First-principles data

CoMnTi (Imma) was studied in r2SCAN, where its bulk resistivity times mean free path along the axis where the product is largest equals 20.5 ×10⁻¹⁶ Ω m² and its spin polarization of the current equals 32 %.
Within r²SCAN+U, VO2 (P-1) is found to have a density of states effective mass for electrons of 8.1 m_0, an effective density of states in the conduction band at 300 K of 5.8e+20 per cm³, an energy difference from the first conduction band to the next with the same spin of 0.15 eV, an effective mass of holes of 9.7 m_0, a valence band DOS mass of 11 m_0 and a N_v at 300 K of 9.3e+20 per cm³.
Within r2SCAN, Sr2CaPt4Ga3 (P-4m2) is found to have a 5d-projected electron count per Pt site in the occupied bands of 9.2, a normalized first moment of the occupied Pt 5d projected density of states about E_F of -3.32 eV, a 4s-projected electron count per Ga site in the occupied bands of 1.4, a normalized first moment of the occupied Ga 4s projected density of states about E_F of -6.62 eV, a 4p-projected electron count per Ga site in the occupied bands of 2.4 and a normalized first moment of the occupied Ga 4p projected density of states about E_F of -3.05 eV.
Within r2SCAN, GdScSi (I4/mmm) is found to have a Gd-5d N(E_F) per eV per Gd atom of 0.43, a Gd-4f N(E_F) per eV per Gd atom of 0.005, a Sc-3d N(E_F) per eV per Sc atom of 0.71 and a Si-3p N(E_F) per eV per Si atom of 0.094.
Within r2SCAN, zircon-type EuO4V is found to have an ab-plane effective electron mass of 46 m_0 and a conduction-band effective mass along c of 9.0 m_0.
Within r2SCAN, BeN4Si2Zn (I-4) is found to have a slope of E_g versus pressure of 2.2 meV/GPa, a calculated ∂E_g/∂(ln V) of -0.48 eV, a calculated hydrostatic deformation potential of the lowest direct gap (dE/d ln V) of -0.49 eV and an inverse volume compressibility of 224 GPa.
Within r2SCAN, Ca2GeRhSn (C2/m) is found to have a Fermi-level density of states g(E_F) in the presence of SOC of 0.53 per eV per atom.
EuSc2Te4 (P2/m) was studied in r²SCAN+rVV10, where its mean net atomic charge of Eu from Bader analysis equals 1.42 e, its mean net atomic charge of Sc from Bader analysis equals 1.70 e and its mean net atomic charge of Te from Bader analysis equals -1.20 e.
GaMgRu (I4mm) was studied in r2SCAN, where its ħω_p equals 4.22 eV, its RMS Fermi velocity equals 5.09 ×10⁵ m/s, its bulk resistivity × electron mean free path equals 14.7 ×10⁻¹⁶ Ω m², its smallest principal plasma frequency equals 3.92 eV, its ħω_p (max) equals 4.75 eV and its ρλ along the most favorable axis equals 12.5 ×10⁻¹⁶ Ω m².
I2S2Ti (C2/m) was studied in r²SCAN+SOC, where its energy separation of the spin-split valence bands equals 0.00 meV, its valence-band spin-splitting coefficient α equals 0.00 eV Å, its conduction-band spin splitting Δ_c equals 0.00 meV and its spin-splitting coefficient α for conduction electrons equals 0.00 eV Å.
Within r²SCAN+rVV10, C2H6OS (P2_1/c) is found to have an incompressibility of 10 GPa.
Ba2Co2LaO8Ta (P2/m) was studied in r²SCAN+U shifted to the HSE06 gap, where its RI (long-wavelength limit) equals 2.15, its clamped-ion dielectric permittivity ε(∞) equals 4.64, its refractive index n (λ = 589 nm) equals 2.23, its long-wavelength birefringence equals 0.027, its birefringence (λ = 589 nm) equals 0.032 and its direct optical absorption onset E_onset at 1 μm⁻¹ equals 3.36 eV.
Hf3Pt12Au (P4/mmm) was studied in r2SCAN, where its real part of the dielectric function at 633 nm equals 8.7 and its Im(ε) at 633 nm equals 35.
AsCaI (P2_1/m) was studied in r²SCAN+rVV10, where its spectral reflectance R(λ) at 450 nm equals 36 %, its spectral reflectance R(λ) at 550 nm equals 33 %, its spectral reflectance R(λ) at 633 nm equals 32 % and its spectral reflectance R(λ) at 650 nm equals 32 %.
Fe2Pd8Sn (C2/m) was studied in r2SCAN, where its incompressibility equals 170 GPa.
AlNi3Si4Y2 (P-4m2) was studied in r2SCAN, where its λ_dip (reflectance) equals 690 nm and its reflectivity at the dip wavelength equals 43 %.
C6H16Cl4N2O4Pd (P-1) was studied in r²SCAN+rVV10, where its average volume of nitrogen atoms by Bader partitioning equals 11.8 Å3, its average volume of hydrogen atoms by Bader partitioning equals 4.5 Å3, its average volume of palladium atoms by Bader partitioning equals 20.5 Å3, its average volume of carbon atoms by Bader partitioning equals 7.1 Å3, its average volume of oxygen atoms by Bader partitioning equals 16.8 Å3 and its average volume of chlorine atoms by Bader partitioning equals 30.8 Å3.
Within r2SCAN, BaBr2·H2O (Pnma) is found to have an electron m* (∥ b) of 0.33 m_0, a conduction-band effective mass along c of 0.37 m_0 and a m_e*[100] of 0.39 m_0.
MnRh4Zn3 (Pmmm) was studied in r2SCAN, where its G equals 83.2 GPa, its Young's modulus equals 218 GPa, its transverse contraction ratio equals 0.31, its density equals 10.3 g/cc, its inverse volume compressibility equals 191 GPa and its elastic anisotropy (universal index) equals 0.80.
Cu5PdZn2 (Pbam) was studied in r2SCAN, where its magnitude of C_Q(Zn) equals 4.38 MHz and its maximum zinc nuclear quadrupole resonance (NQR) frequency equals 1.31 MHz.
Al2Pd2Pt (Cmc2_1) was studied in r2SCAN, where its formation energy equals -0.87 eV/atom.
Within r2SCAN, Sc4Pt5In (P4/mmm) is found to have a real part of the dielectric function at 633 nm of -6.7 and an Im(ε) at 633 nm of 10.
Within r2SCAN, AsBiHfTi (P-6m2) is found to have a volume-normalized absorption cross section of a small nanosphere in water (400–700 nm) of 11 μm²/μm³ and a volume-normalized absorption cross section of a small nanosphere in water (700–1350 nm) of 5.8 μm²/μm³.
Within r2SCAN, Rb2BrClF8 (Immm) is found to have a hole effective mass along the a axis of 3.7 m_0 and an effective mass of holes in the b direction of 5.0 m_0.